zinc-blende InP (F-43m), Mg on In's site next to P on In's site, charge -1 | r²SCAN | atoms-in-molecules (AIM) charge of one phosphorus atom 4.7 Å from the defect's center: -0.82 e | atoms-in-molecules (AIM) charge of one phosphorus atom 4.9 Å from the defect's center: -1.05 e | atoms-in-molecules (AIM) charge of one phosphorus atom 5.3 Å from the defect's center: -0.82 e